{"formula": "BaSe2Te", "sg": "Cc, no. 9", "xc": "DFT-LDA", "lowest zone-center optical phonon frequency (negative if imaginary) [cm-1]": 22.91}
{"formula": "NaCaLuH6", "sg": "P-6, no. 174", "case": "-1.5% (0001) biaxial strain", "xc": "DFT (r2SCAN)", "length of lattice vector a [Å]": 5.662, "unit-cell parameter c [Å]": 3.399, "ρ [g/cm3]": 4.294, "⟨d_NN⟩ [Å]": 2.165, "shortest Na nearest-neighbour distance [Å]": 2.191, "longest Na–neighbour distance in the first coordination sphere [Å]": 2.191}
{"formula": "Ti2NiAg", "sg": "P4mm, no. 99", "xc": "PET-OMat-S (machine-learned potential)", "isotropic shear modulus μ (Hill approximation) [GPa]": 52.09, "Hill-averaged Young's modulus [GPa]": 136.6, "C11 [GPa]": 176.5, "C12 [GPa]": 96.57, "C13 [GPa]": 101.3, "C33 [GPa]": 140.1}
{"formula": "tungsten monohydride", "sg": "P6_3/mmc, no. 194", "xc": "DFT (r2SCAN)", "length of lattice vector a [Å]": 2.924, "unit-cell parameter c [Å]": 4.742, "ρ [g/cm3]": 17.48, "⟨d_NN⟩ [Å]": 2.063, "mean bond length at the W site for 6-fold coordination [Å]": 2.063}